* GeGaBiS [P3m1, no. 156]: HSE06+D3 cell volume per atom 27.3 A^3/atom